Crystal, Symmetry, Case, Functional, Result
DyNb2Ga4, I4/mmm, "(110) surface, slab: large", RPBE, F adsorption energy (RPBE) -1.494 eV
palladium copper germanide (Pd₄Cu₅Ge), P-1, -, r2SCAN, ΔHf -0.21 eV atom⁻¹